Simulation summary

When YScAlN3 (space group P21) is calculated with SevenNet-l3i5 (machine-learned potential), the G_VRH is 48.72 GPa and the Young's modulus (Voigt–Reuss–Hill average) is 129.8 GPa. We ran MACE-MPA-0 (machine-learned potential) on L12 PtNi3 and found that its G_VRH is 92.86 GPa, its Young's modulus (Voigt–Reuss–Hill average) is 243.2 GPa, its c11 is 292.2 GPa, its c12 is 172.9 GPa, its c44 is 124.9 GPa and its ν (Hill average) is 0.309. When InB2Sb3 (space group Imm2) is calculated with PET-MAD-S 1.6 (machine-learned potential), the G_VRH is 46.17 GPa and the Young's modulus (Voigt–Reuss–Hill average) is 114.6 GPa. We ran PBE+D3(BJ) on KAgGeF6 (space group F-43m) and found that its G_VRH is 9.94 GPa, its Young's modulus (Voigt–Reuss–Hill average) is 27.54 GPa, its c11 is 71.24 GPa, its c12 is 24.14 GPa and its c44 is 5.09 GPa.